Calculations on Zn on the Ge site (site 2 of 2) in CaGe2 (P63mc) (1 in 16) with DFT-PBEsol yield a lattice constant a of 4.021 Å, a lattice constant c of 9.929 Å, a mean distance from the doped site to its 3 nearest neighbours of 2.414 Å and a change in volume per atom of 0.181 %.